crystal	space group	system	theory	remark	result
Ca3MgO4	#65	+1.6% strain along [001], no Poisson relaxation	HSE	-	calculated Eg^dir 5.594 eV
YbMn2Sb2	P-3m1	-	HSE	not the ground state	magnetic moment 2.00 μB per atom
TaWSi2C4	#156	-	r²SCAN	-	calculated E_gap 0.00 eV
wurtzite MgSe	-	-0.75% (11-20) biaxial strain	r²SCAN	-	strain component in the direction normal to (11-20) 0.783 %